Q: What does WC give for a neutral Al monovacancy (V$_\text{Al}$) in La$_3$Al$_2$GaO$_9$ [P-3m1, #164] (45 atoms/cell)?
A: The net spin moment of the cell is 3 μB and the largest spin moment on one atom is 0.380 μB.